Computed values

clean Ru(0001), reaction HfCl4 → HfCl3* + Cl* at a full inhibitor layer of 1,3-dimethylimidazol-2-ylidene (bound by IMe → C5H7N2* + ½ H2; 3.8 per nm²), 1.57 nm² supercell, gas pressure 10 Pa by transition-state theory on rev-vdW-DF2//r²SCAN+rVV10 (remark: not checked against measurements; an unconfirmed saddle; with estimated vibrations) -> Arrhenius activation energy of the reaction from the adsorbed state (250 °C) 1.98 eV, log10 of the rate constant of the reaction from the adsorbed state in s⁻¹ (250 °C) -7.1, log10 of the reverse rate constant in s⁻¹ (250 °C) 6.5, log10 of the forward rate per site in s⁻¹, ignoring the reverse reaction (250 °C) -16.1